{"formula": "antipolar orthorhombic (Pbca) ZrO2 with Gd on 6.25% of the cation sites and compensating vacancies on 1.56% of the O sites", "case": "clamped to the polar phase's (001) plane at -1% biaxial strain, in its own lowest orientation, one quasi-random Zr30Gd2O63 cell", "xc": "DFT (LDA)", "remark": "not checked against measurements", "minimum pseudocubic lattice parameter [Å]": 4.992, "bpc (apc ≤ bpc ≤ cpc) [Å]": 5.091, "longest pseudocubic axis [Å]": 5.164}
{"formula": "tetragonal ZrO2 in P42/nmc with non-compensating O vacancies at 3.12% of the O sites", "case": "no external stress, supercell composition Zr32O62", "xc": "DFT-r2SCAN", "remark": "not checked against measurements", "minimum pseudocubic lattice parameter [Å]": 5.087, "bpc (apc ≤ bpc ≤ cpc) [Å]": 5.087, "longest pseudocubic axis [Å]": 5.213}
{"formula": "Ce-substituted Hf0.5Zr0.5O2 with the tetragonal P42/nmc structure and an Ce cation fraction of 18.8%", "case": "fully relaxed Hf13Zr13Ce6O64 supercell, one special quasi-random structure", "xc": "r²SCAN+rVV10", "remark": "the tetragonal cell is distorted, and is tetragonal only on average", "minimum pseudocubic lattice parameter [Å]": 5.157, "bpc (apc ≤ bpc ≤ cpc) [Å]": 5.158, "longest pseudocubic axis [Å]": 5.225}
{"formula": "antipolar orthorhombic (Pbca) HfO2 doped with 6.25 cat.% Nd, charge-compensated by oxygen vacancies on 1.56% of the O sites", "case": "fully relaxed Hf30Nd2O63 supercell, one special quasi-random structure", "xc": "DFT (LDA)", "remark": "not checked against measurements", "minimum pseudocubic lattice parameter [Å]": 4.992, "bpc (apc ≤ bpc ≤ cpc) [Å]": 5.037, "longest pseudocubic axis [Å]": 5.198}
{"formula": "antipolar orthorhombic (Pbca) ZrO2 with Ni on 6.25% of the cation sites and compensating vacancies on 3.12% of the O sites", "case": "stress-free, one quasi-random Zr30Ni2O62 cell", "xc": "DFT (LDA)", "remark": "not checked against measurements", "minimum pseudocubic lattice parameter [Å]": 4.976, "bpc (apc ≤ bpc ≤ cpc) [Å]": 5.044, "longest pseudocubic axis [Å]": 5.185}
{"formula": "tetragonal (P42/nmc) HfO2 with Gd on 3.12% of the cation sites and Ta on 3.12% of the cation sites", "case": "stress-free, one quasi-random Hf30GdTaO64 cell", "xc": "r²SCAN+rVV10", "remark": "not checked against measurements", "minimum pseudocubic lattice parameter [Å]": 5.057, "bpc (apc ≤ bpc ≤ cpc) [Å]": 5.061, "longest pseudocubic axis [Å]": 5.188}
{"formula": "P42/nmc Hf0.5Zr0.5O2 containing 6.25 cation% Al, 3.12 cation% Si and compensating vacancies on 1.56% of O sites", "case": "fully relaxed Zr15Hf14Al2SiO63 supercell, one special quasi-random structure", "xc": "DFT-r2SCAN", "remark": "not checked against measurements; the tetragonal cell is distorted, and is tetragonal only on average", "minimum pseudocubic lattice parameter [Å]": 5.050, "bpc (apc ≤ bpc ≤ cpc) [Å]": 5.072, "longest pseudocubic axis [Å]": 5.218}
{"formula": "charge-compensated Ba-doped tetragonal HfO2 (P42/nmc) with Ba on 3.12% of cation sites and vacancies on 1.56% of O sites", "case": "film constrained in plane to the (001) net of the polar phase, biaxially strained by -1%, own lowest-energy orientation, alloy modeled by one Hf31BaO63 SQS", "xc": "r²SCAN+rVV10", "remark": "not checked against measurements; the tetragonal cell is distorted, and is tetragonal only on average", "minimum pseudocubic lattice parameter [Å]": 4.969, "bpc (apc ≤ bpc ≤ cpc) [Å]": 5.132, "longest pseudocubic axis [Å]": 5.200}